Calculated properties

compound	symmetry	case	functional	remark	result
zinc-blende BP	F-43m	Ta on B's site, charge +2, Ta relaxed off the site, no free-carrier scattering, 1e20 defects/cm³	PBEsol (partly with r2SCAN force constants) + T-matrix and Boltzmann transport	the same calculation in r2SCAN missed its lab check on dopants that give free carriers; from a small supercell, whose images affect the defect strongly	κ<sub>ph</sub> at T = 200 K 133 W/(m·K); κ<sub>ph</sub> at T = 400 K 80.4 W/(m·K); κ<sub>ph</sub> at T = 600 K 62.8 W/(m·K)
Si<sub>44</sub>N<sub>62</sub>H<sub>26</sub> model of a-SiN:H with 20% hydrogen content	-	one Kr atom, guest in the most stable position of one cell, its centre 0.73 Å from the nearest atom of the empty glass, nearest guest–host pair Kr–H at 2.29 Å	PBE0-D3(BJ) on r2SCAN+rVV10 geometries	not checked against measurements; the glass is a bond-switching model	incorporation energy E<sub>inc</sub> (free-gas reference, negative means bound) 0.38 eV
(11-20) 180° domain wall in wurtzite SiC	-	armchair IDB, ε<sub>11</sub> = ε<sub>22</sub> = -2% (3 = polar axis)	r2SCAN+rVV10	not checked against measurements	domain wall formation energy (DWE) 604.6 mJ/m²; activation energy per unit area for moving the entire domain wall one step 647.7 mJ/m²; critical field for barrierless motion of the entire domain wall at 0 K 43 MV/cm; ΔP between the adjacent domains 400.5 μC/cm2
otherwise H-passivated Si(001)-(2×1) surface	-	band of the symmetric Ge-H stretch of GeH3 bonded to Si (2 modes per cell) at the reacting site after the step Ge2H6(g) → GeH3* + GeH3* (at the two atoms of one dimer (bare Si and bare Si)), in-plane cell area of 2.4 nm²	DFT (PBEsol)	not checked against measurements; the product may have lower forms; rough, from few k-points	sum of the two in-plane components of the infrared intensity per cell 100 km/mol